Computed values

amorphous InGaZnO4, Zn atom (bonded to 6 O; 3.81 Å from the defect) at an O vacancy (charge 0; the missing O was bonded to 2 Ga and 1 Zn; nearest metals Ga at 1.1 Å, Zn at 2.1 Å, Ga at 2.8 Å, Ga at 3.0 Å and Ga at 3.2 Å) / r²SCAN (remark: not checked against measurements; a learned potential made the glass; with the core hole its sign may differ) / initial-state Zn 1s binding-energy shift (relative to its element's mean in the defect-free film): -0.52 eV / initial-state Zn 1s binding-energy shift (relative to the same atom without the defect): -0.03 eV
amorphous InGaO_x (In/Ga = 2/1), Ga atom (neighbours O at 1.82, 1.84, 1.85 and 1.88 Å; nearest metal In at 3.05 Å; 4.75 Å from the defect) at an O vacancy (charge +1; the missing O was bonded to 2 In and 2 Ga; nearest metals Ga at 1.8 Å, In at 2.5 Å, Ga at 2.6 Å, In at 2.8 Å and Ga at 3.4 Å) / HSE06 on r2SCAN geometries (remark: not checked against measurements; a learned potential made the glass; it may ionize in a larger cell; this method's Ga and In couplings were 30 to 70% too small in two measured radicals; the isotropic part lacks core polarization; this form is never the stable one in HSE06) / isotropic ⁶⁹Ga hyperfine coupling: 105 MHz / principal ⁶⁹Ga hyperfine value (smallest in size): 101 MHz / principal ⁶⁹Ga hyperfine value (middle in size): 102 MHz / principal ⁶⁹Ga hyperfine value (largest in size): 111 MHz